[r2SCAN+rVV10] IrAl(001)/PbTiO3(001)/IrAl(001) capacitor (P4mm film, Ir-terminated electrodes) under short-circuit boundary conditions, 16 cation planes thick, ending in TiO2 below and PbO above, CsCl-type IrAl strained to fit the film, abrupt single-domain model, polarized toward the top interface, at the interface that the polarization points toward (remark: not checked against measurements; the electrode is strained by up to 8.3%): N_contacts/A for Pb(film)–Ir(electrode) = 6.6 per nm², shortest Pb(film)–Ir(electrode) distance = 2.68 Å, average Pb(film)–Ir(electrode) contact distance = 2.68 Å